Computed values

Tc on Ga's site in wurtzite GaN (space group P63mc) (charge +1, spin 1/2, about Cs symmetry, nucleus: Ga with 4 N at 1.94 to 1.98 Å, 3.26 Å from the atom with the most spin) was studied in DD-PBE0 on HSE06 geometries, where its ⁶⁹Ga quadrupolar coupling constant CQ equals 11.3 MHz and its local spin population from Voronoi analysis equals 0.007 electrons.

Within DD-PBE0 on HSE06 geometries, the complex formed by Cl at the O position and Be at the Ga position in β-gallium sesquioxide (space group C2/m) (charge +1, spin 1/2, on the Ga site with 4 O at a mean 1.84 Å and the O site with 3 Ga at a mean 1.91 Å, about C1 symmetry, nucleus: Ga with 6 O at 1.91 to 2.10 Å, 2.1 Å from the atom with the most spin) (remark: the sign means little, as η is near 1) is found to have a ⁶⁹Ga quadrupolar coupling constant CQ of 14.4 MHz.